DFT results

Compound & Symmetry & System & Theory & Density of states within about 0.4 eV of the Fermi level [states/eV per atom] \\
\hline
TiNbCN & R3m, No. 160 & neutral niobium-on-titanium antisite defect, 28-site supercell & DFT-PBEsol & 0.340 \\
Hf$_2$ZrNb$_2$S$_{10}$ & - & antimony on the sulfur site (site 6 of 10) in a sheet, dopant: Sb, 5% & DFT (LDA) & 0.307 \\